Computed values

Crystal  Symmetry  System  Theory  Remark  DOS within ~0.2 eV of EF [states/eV per atom]  Spin polarization around the Fermi energy [%]  Largest local spin magnetic moment μ_spin [Bohr magnetons]
MnNb2Si2  P4/mbm, tetragonal  (100) surface, d_slab = 6.3 Å  HSE06  not the ground state  0.429  -29.79  4.108